LiYP4O12 (C2/c, no. 15) | r²SCAN | second-order elastic constant C46 0.2 GPa